First-principles data

TbSc$_{4}$S$_{5}$ (space group R$\bar{3}$m) by linear response in r2SCAN => λ$_{e}$-ph 0.86
ordered Ba$_{0.5}$Ca$_{0.5}$ (space group Pm$\bar{3}$m) by linear response in PBEsol => λ$_{e}$-ph 0.41
PdPt3 (space group Pm-3m) by linear response in PBEsol => λ$_{e}$-ph 0.42
Be$_{4}$Al$_{3}$B$_{4}$ (space group I4/mmm) by linear response in PBEsol => λ$_{e}$-ph 0.42